Calculated properties

RPBE + dilute-defect thermodynamics predicts that Ti on Si's site in TiSi2 (Cmcm) (the 4c Si site whose nearest neighbor is Si at 2.38 Å) (remark: not checked against measurements) has a low-T effective defect formation energy, E_f^eff, for the on-stoichiometry crystal of 2.09 eV.
PBEsol + dilute-defect thermodynamics predicts that the Ni self-interstitial (Ni_i) in intermetallic Al3Ni (No. 62) (remark: not checked against measurements) has a low-T effective defect formation energy, E_f^eff, for the on-stoichiometry crystal of 1.18 eV.
RPBE + dilute-defect thermodynamics gives the Si self-interstitial (Si_i) in CoSi2 (cobalt silicide) (No. 225) (one host Co atom pushed out of its lattice position) (remark: not checked against measurements) a low-T effective defect formation energy, E_f^eff, for the on-stoichiometry crystal of 1.24 eV.
r2SCAN + dilute-defect thermodynamics gives a missing Al atom (V_Al) in intermetallic Ru2Al3 (No. 139) (aluminum site, Wyckoff 2a) (remark: not checked against measurements) a low-T effective defect formation energy, E_f^eff, for the on-stoichiometry crystal of 3.79 eV.
PBEsol + dilute-defect thermodynamics gives antisite Si on the Ni sublattice (Si_Ni) in NiSi (nickel silicide) (No. 62) (remark: not checked against measurements) a low-T effective defect formation energy, E_f^eff, for the on-stoichiometry crystal of 2.46 eV.
RPBE + dilute-defect thermodynamics gives the Si self-interstitial (Si_i) in LuSi (lutetium silicide) (No. 63) (remark: not checked against measurements) a low-T effective defect formation energy, E_f^eff, for the on-stoichiometry crystal of 3.20 eV.
RPBE + dilute-defect thermodynamics predicts that Al vacancy in Al3Hf (I4/mmm) (the 4d Al site, D022 structure) (remark: not checked against measurements) has a low-T effective defect formation energy, E_f^eff, for the on-stoichiometry crystal of 2.39 eV.
PBEsol + dilute-defect thermodynamics gives antisite Pt on the Si sublattice (Pt_Si) in PtSi (platinum silicide) (No. 62) (remark: not checked against measurements; the crystal distorts easily, so it may depend on the cell) a low-T effective defect formation energy, E_f^eff, for the on-stoichiometry crystal of 1.48 eV.
PBEsol + dilute-defect thermodynamics gives Si vacancy in WSi2 (I4/mmm) (remark: not checked against measurements; may not be converged with the cell's size) a low-T effective defect formation energy, E_f^eff, for the on-stoichiometry crystal of 2.03 eV.
RPBE + dilute-defect thermodynamics predicts that W on Al's site in Al5W (P6322) (the 2d Al site) (remark: not checked against measurements) has a low-T effective defect formation energy, E_f^eff, for the on-stoichiometry crystal of 1.66 eV.
RPBE + dilute-defect thermodynamics predicts that the Sc self-interstitial (Sc_i) in intermetallic Al3Sc (No. 221) (one host Al atom pushed out of its lattice position) (remark: not checked against measurements; may not be converged with the cell's size) has a low-T effective defect formation energy, E_f^eff, for the on-stoichiometry crystal of 4.06 eV.
RPBE + dilute-defect thermodynamics predicts that Al vacancy in Pt2Al3 (P-3m1) (the 1a Al site) (remark: not checked against measurements) has a low-T effective defect formation energy, E_f^eff, for the on-stoichiometry crystal of 1.48 eV.
RPBE + dilute-defect thermodynamics predicts that antisite Al on the Cu sublattice (Al_Cu) in intermetallic Cu2Al3 (No. 164) (remark: not checked against measurements; defects are too plentiful for the dilute model) has a low-T effective defect formation energy, E_f^eff, for the on-stoichiometry crystal of 1.16 eV.
r2SCAN + dilute-defect thermodynamics predicts that the Ca self-interstitial (Ca_i) in intermetallic Al2Ca (No. 227) (one host Al atom pushed out of its lattice position) (remark: not checked against measurements) has a low-T effective defect formation energy, E_f^eff, for the on-stoichiometry crystal of 4.51 eV.
RPBE + dilute-defect thermodynamics gives the Al self-interstitial (Al_i) in intermetallic PdAl (No. 198) (remark: not checked against measurements) a low-T effective defect formation energy, E_f^eff, for the on-stoichiometry crystal of 3.53 eV.
RPBE + dilute-defect thermodynamics gives antisite Re on the Al sublattice (Re_Al) in intermetallic Al6Re (No. 63) (crystallographic position 8g, occupied by Al in the ideal crystal) (remark: not checked against measurements) a low-T effective defect formation energy, E_f^eff, for the on-stoichiometry crystal of 2.84 eV.
r2SCAN + dilute-defect thermodynamics gives antisite Ti on the Al sublattice (Ti_Al) in intermetallic Al2Ti (No. 65) (the Al 2d position (a < b)) (remark: not checked against measurements; it's magnetic in only some functionals) a low-T effective defect formation energy, E_f^eff, for the on-stoichiometry crystal of 1.38 eV.
r2SCAN + dilute-defect thermodynamics predicts that the Si self-interstitial (Si_i) in Zr2Si (zirconium silicide) (No. 140) (remark: not checked against measurements) has a low-T effective defect formation energy, E_f^eff, for the on-stoichiometry crystal of 3.99 eV.
r2SCAN + dilute-defect thermodynamics predicts that the Al self-interstitial (Al_i) in intermetallic Al3Li (No. 221) (one host Li atom pushed out of its lattice position) (remark: not checked against measurements) has a low-T effective defect formation energy, E_f^eff, for the on-stoichiometry crystal of 2.36 eV.
r2SCAN + dilute-defect thermodynamics predicts that the Al self-interstitial (Al_i) in intermetallic Al2Y (No. 227) (remark: not checked against measurements; a host atom left its site as it relaxed) has a low-T effective defect formation energy, E_f^eff, for the on-stoichiometry crystal of 3.88 eV.
r2SCAN + dilute-defect thermodynamics gives Al on Ni's site in Ni2Al3 (P-3m1) (remark: not checked against measurements) a low-T effective defect formation energy, E_f^eff, for the on-stoichiometry crystal of 0.61 eV.
RPBE + dilute-defect thermodynamics gives antisite Al on the Ni sublattice (Al_Ni) in intermetallic Ni5Al3 (No. 65) (2a Ni sublattice, a axis shorter than b axis) (remark: not checked against measurements) a low-T effective defect formation energy, E_f^eff, for the on-stoichiometry crystal of 0.43 eV.
PBEsol + dilute-defect thermodynamics predicts that Al on Au's site in AuAl (P21/m) (the 2e Au site whose nearest neighbor is Al at 2.59 Å, cell with β = 92°) (remark: not checked against measurements) has a low-T effective defect formation energy, E_f^eff, for the on-stoichiometry crystal of 0.96 eV.
RPBE + dilute-defect thermodynamics predicts that antisite Al on the Mo sublattice (Al_Mo) in intermetallic Al5Mo (No. 167) (remark: not checked against measurements) has a low-T effective defect formation energy, E_f^eff, for the on-stoichiometry crystal of 0.81 eV.
r2SCAN + dilute-defect thermodynamics predicts that a missing Si atom (V_Si) in Pt2Si (platinum silicide) (No. 139) (remark: not checked against measurements) has a low-T effective defect formation energy, E_f^eff, for the on-stoichiometry crystal of 1.13 eV.
r2SCAN + dilute-defect thermodynamics gives a missing Pd atom (V_Pd) in Pd2Si (palladium silicide) (No. 189) (crystallographic position 3g, occupied by Pd in the ideal crystal) (remark: not checked against measurements; the crystal distorts easily, so it may depend on the cell) a low-T effective defect formation energy, E_f^eff, for the on-stoichiometry crystal of 0.96 eV.
PBEsol + dilute-defect thermodynamics gives a missing Ru atom (V_Ru) in Ru2Si (ruthenium silicide) (No. 62) (4c Ru position, closest atom Si at 2.45 Å) (remark: not checked against measurements) a low-T effective defect formation energy, E_f^eff, for the on-stoichiometry crystal of 1.86 eV.
r2SCAN + dilute-defect thermodynamics gives antisite Ni on the Si sublattice (Ni_Si) in Ni2Si (nickel silicide) (No. 62) (remark: not checked against measurements) a low-T effective defect formation energy, E_f^eff, for the on-stoichiometry crystal of 0.89 eV.
RPBE + dilute-defect thermodynamics predicts that antisite Si on the W sublattice (Si_W) in W5Si3 (tungsten silicide) (No. 140) (4b sublattice of W) (remark: not checked against measurements) has a low-T effective defect formation energy, E_f^eff, for the on-stoichiometry crystal of 1.51 eV.
RPBE + dilute-defect thermodynamics predicts that interstitial Zr in ZrSi (Cmcm) (having pushed one Si off its site) (remark: not checked against measurements; may not be converged with the cell's size) has a low-T effective defect formation energy, E_f^eff, for the on-stoichiometry crystal of 7.71 eV.
r2SCAN + dilute-defect thermodynamics predicts that a missing Al atom (V_Al) in intermetallic Al4Ca (No. 139) (aluminum site at Wyckoff position 4e) (remark: not checked against measurements) has a low-T effective defect formation energy, E_f^eff, for the on-stoichiometry crystal of 0.66 eV.
r2SCAN + dilute-defect thermodynamics predicts that antisite Si on the Os sublattice (Si_Os) in OsSi (osmium silicide) (No. 221) (remark: not checked against measurements) has a low-T effective defect formation energy, E_f^eff, for the on-stoichiometry crystal of 2.71 eV.